First-principles data

Within r²SCAN, the (0001) face of Pd₂PtFe₉ [P-3m1, trigonal] (19.1 Å film) is found to have a vacuum work function of 4.89 eV.
The (010) face of Au₃Sb₂ [Pbam, orthorhombic] (4.2 Å film) was studied in GGA-PBEsol (remark: doubtful), where its vacuum work function equals 4.71 eV.
Within GGA-PBEsol, the (11-20) face of Au₆BaGe [R-3m, rhombohedral] (10.2 Å film) is found to have a vacuum work function of 4.62 eV.
Within r²SCAN+rVV10+SOC, the (110) face of CuAu₂Sc₃ [P4/mmm, tetragonal] (7.0 Å film) is found to have a vacuum work function of 3.68 eV.
Within GGA-PBEsol, the (100) face of Al₄Mo [I4/m, tetragonal] (13.1 Å film) is found to have a vacuum work function of 4.56 eV.
The (100) surface of SrMgPd [Pnma] (11.3 Å film) was studied in r²SCAN+D3(BJ)-ATM, where its vacuum work function equals 3.67 eV.
The (001) surface of TaPt2Pd [Pmmn] (14.5 Å film) was studied in OFR2, where its vacuum work function equals 5.06 eV.
Within GGA-PBEsol, the (100) face of Rh₉Sc₂La [C2/m, monoclinic] (4.2 Å film) is found to have a vacuum work function of 4.51 eV.
Within HSE, the (110) face of AlFeMnNb [F-43m, cubic] (4.2 Å film) (remark: doubtful) is found to have a vacuum work function of 4.44 eV.
Within HSE, the (010) surface of Si5CGe4 [Cm] (5.6 Å film) (remark: doubtful) is found to have a vacuum work function of 5.01 eV.
The (010) surface of Pt7Cu4 [P-1] (9.2 Å film) was studied in r²SCAN, where its vacuum work function equals 5.10 eV.
The (110) surface of TiVRuSn [F-43m] (4.4 Å film) was studied in r²SCAN+D3(BJ), where its vacuum work function equals 4.27 eV.
The (110) face of ZnNb₂Hf₂ [I4/mmm, tetragonal] (4.7 Å film) was studied in GGA-PBEsol, where its vacuum work function equals 4.45 eV.
The (10-10) surface of TiTaAl [P63/mmc] (15.8 Å film) was studied in SCAN+rVV10, where its vacuum work function equals 4.01 eV.
The (101) surface of Sc3Ru2Pt [P4/mmm] (12.2 Å film) was studied in r²SCAN+SOC, where its vacuum work function equals 3.35 eV.
The (11-20) surface of Sc4Pd2AuIn [R-3m] (11.8 Å film) was studied in r²SCAN+SOC, where its vacuum work function equals 3.72 eV.
Within HSE, the (11-20) surface of Sc4Pd2NiZn [R-3m] (9.2 Å film) is found to have a vacuum work function of 3.46 eV.
Within GGA-PBEsol, the (001) surface of ScPdP [Pnma] (7.4 Å film) is found to have a vacuum work function of 3.26 eV.
The (001) face of RhTaP [Pnma, orthorhombic] (7.1 Å film) was studied in HISS, where its vacuum work function equals 4.19 eV.
Within LDA, a film, in (101) orientation, of AgPt₄ (about 10 Å thick ({531} on the underlying cubic axes), with Pd for the outermost Pt) is found to have a vacuum work function of 5.16 eV.
Within LDA, a sheet of 1T-HfTe2 [P-3m1] (3 layers) (remark: doubtful) is found to have a vacuum work function of 5.03 eV.
Within GGA-PBEsol, the (11-20) surface of SrRuAlO6 [P312] (10.0 Å film) is found to have a vacuum work function of 6.26 eV.
The (11-20) face of YLaPS [R3m, rhombohedral] (10.1 Å film) was studied in r²SCAN+D3(BJ)+SOC, where its vacuum work function equals 2.59 eV.
A (001) film of DyTiGe (about 8 Å thick, with Lu for the outermost Dy) was studied in HSE, where its vacuum work function equals 3.08 eV.
Within HSE, the (100) face of Mg₃Ge₂ [P4₃2₁2, tetragonal] (10.6 Å film) is found to have a vacuum work function of 3.82 eV.
Within GGA-PBEsol, a (100) film of VZnGa2 (about 9 Å thick, with Ti for the outermost V) is found to have a vacuum work function of 4.44 eV.
The (010) surface of Ca3Pd2Sn3 [C2/m] (6.9 Å film) was studied in HSE, where its vacuum work function equals 3.80 eV.
A film, in (110) orientation, of Ti₂CoSe₄ (about 10 Å thick) was studied in r²SCAN (remark: doubtful), where its vacuum work function equals 4.82 eV.
The (11-20) face of In₃CuCo [P3m1, trigonal] (6.6 Å film) was studied in r²SCAN, where its vacuum work function equals 4.40 eV.
Within GGA-PBEsol, the (10-10) face of CrHf₂B₆ [P6/mmm, hexagonal] (9.2 Å film) is found to have a vacuum work function of 4.47 eV.
The (010) face of Sn₂Si₅C [Cm, monoclinic] (7.7 Å film) was studied in GGA-PBEsol, where its vacuum work function equals 4.74 eV.
Within GGA-PBEsol, a film, in (110) orientation, of RhMnTe (about 11 Å thick (on the ordered crystal's own axes)) is found to have a vacuum work function of 4.44 eV.